Simulation summary

[r2SCAN] Al_Cu at the (101)[010] symmetric tilt grain boundary in θ-CuAl2, substitutional at Cu, d = 2.0 Å from the GB plane, antisite coverage 1 per 0.92 nm² (remark: not checked against measurements; a lower structure of the clean boundary exists): segregation energy relative to a substitutional site in bulk CuAl2 (negative = favorable segregation) = 0.09 eV